First-principles data

cubic V3W5 (Im-3m), on the lattice of Nb3W5 / DFT (PBEsol) / bulk resistivity at room temperature 6.9 μΩ·cm
Au2Al (Fm-3m) / DFT (r2SCAN) / bulk resistivity at room temperature 5.8 μΩ·cm [measured: Au2Al (phase not stated): resistivity 13.1 μΩ cm]
TaZnNi (P63/mmc) / DFT (r2SCAN) / bulk resistivity at room temperature 32.8 μΩ·cm
rhombohedral BaPdAlGa (R3m) / DFT (PBEsol) (remark: doubtful) / bulk resistivity at room temperature 91.4 μΩ·cm
hexagonal Hf4InC2As (P-6m2) / DFT (r2SCAN) / bulk resistivity at room temperature 21.3 μΩ·cm
orthorhombic Mo3Ag (Immm) / DFT (PBEsol) / bulk resistivity at room temperature 34.0 μΩ·cm
orthorhombic HfV2WN4 (Pmm2) / DFT (r2SCAN) (remark: doubtful) / bulk resistivity at room temperature 60.9 μΩ·cm
tetragonal Sc2RuPd (P4/mmm) / DFT (PBEsol) / bulk resistivity at room temperature 5.8 μΩ·cm
orthorhombic V2Pd (Fmmm) / DFT (PBEsol) / bulk resistivity at room temperature 31.3 μΩ·cm
trigonal LaTiPt2Ge2 (P-3m1), on the lattice of LaScPt2Ge2 / DFT (PBEsol) / bulk resistivity at room temperature 57.8 μΩ·cm
hexagonal Rh3In (P63/mmc) / DFT (PBEsol) / bulk resistivity at room temperature 17.4 μΩ·cm
tetragonal WRh (P4/mmm) / DFT (PBEsol) / bulk resistivity at room temperature 6.8 μΩ·cm
tetragonal SrAg2GaSi (I4mm) / DFT (PBEsol) / bulk resistivity at room temperature 14.4 μΩ·cm
Mg2RuZn (Imm2) / DFT (r2SCAN) / bulk resistivity at room temperature 20.0 μΩ·cm
orthorhombic ZrTi3C4 (Cmmm) / DFT (r2SCAN) / bulk resistivity at room temperature 15.7 μΩ·cm
hexagonal Hf4ZnN2S (P-6m2) / DFT (PBEsol) / bulk resistivity at room temperature 41.8 μΩ·cm